DFT results

| compound | space group | case | method | remark | formation energy [eV per atom] |
|---|---|---|---|---|---|
| WPF | #187 | - | PBE+D3(BJ) | - | -0.4 |
| SnGe₆Si | #156 | - | PET-OMat-S (machine-learned potential) | - | 0.0 |
| WMoO₆ | #103 | - | r²SCAN | - | -2.2 |
| ThBiSe | #129 | - | SevenNet-l3i5 (machine-learned potential) | - | -1.1 |
| Ta2NbAl9 | C2/m | - | MACE-MPA-0 (machine-learned potential) | - | -0.4 |
| ScRe₂SiC | #63 | - | PBEsol | - | -0.3 |
| BaHfInGe₂ | #65 | - | PBE | - | -0.3 |
| LaTaO4 | Cmc21 | - | MACE-MPA-0 (machine-learned potential) | - | -3.4 |
| PbCuTiO4 | I4mm | - | SevenNet-0 (machine-learned potential) | - | -1.5 |
| WVS2Se2 | P3m1 | - | LDA | doubtful: it includes the strain energy of another functional's geometry | -0.8 |
| KYSn₂O₆ | #38 | space group Cm before optimization | AM05 | doubtful: it includes the strain energy of another functional's geometry | -2.0 |
| AgLiTa₂O₆ | #146 | - | PBEsol | - | -2.4 |
| Mo2STe3 | P3m1 | P3m1 order with 18% unlike pairs | rev-vdW-DF2 | - | -0.4 |
| TiCr₂Ge₆ | #21 | - | SevenNet-l3i5 (machine-learned potential) | - | -0.1 |
| Ge₂Ga₂Se₅ | #164 | - | optB88-vdW | - | -0.4 |
| Mg2ZnTe3 | I-4m2 | - | PBEsol | - | -0.7 |
| Ga₅P₄Sb | #119 | - | r²SCAN | doubtful: it includes the strain energy of another functional's geometry | -0.4 |
| W8CoPdSi2 | P422 | - | SevenNet-0 (machine-learned potential) | - | -0.1 |
| Hf₂ZrS₃Se₃ | #156 | - | PET-MAD-S 1.6+D3(BJ) (machine-learned potential) | - | -1.7 |
| NiMn | #123 | - | LDA | doubtful: it includes the strain energy of another functional's geometry | 0.0 |
| AgInNF | #156 | - | PBE+D3(BJ) | - | 0.0 |
| CuSi4 | Ccce | - | PBEsol | - | 0.2 |
| Ag₄AsBr | #166 | - | PET-MAD-S 1.6 (machine-learned potential) | - | 0.0 |
| La₂AgInSb₄ | #115 | - | TPSS | doubtful: it includes the strain energy of another functional's geometry | -0.7 |
| Ti₂MoCu₃ | #156 | - | PET-OMat-S (machine-learned potential) | - | 0.2 |
| Pd5CoSi2Ge | Pm | - | PBE | doubtful: it includes the strain energy of another functional's geometry | -0.5 |
| InGa₅P₆ | #156 | - | SCAN | doubtful: it includes the strain energy of another functional's geometry | -0.4 |
| Ga₄PAs₃ | #25 | - | AM05 | - | -0.4 |
| Ag₂CoCrO₄ | #12 | - | PBE+U | - | -1.2 |
| Y₂ScInN₄ | #166 | - | PBEsol | - | -1.4 |
| MnFe₃ | #25 | - | PBEsol | - | 0.0 |
| RuCo3GeSi3 | R3 | - | PBEsol | - | -0.6 |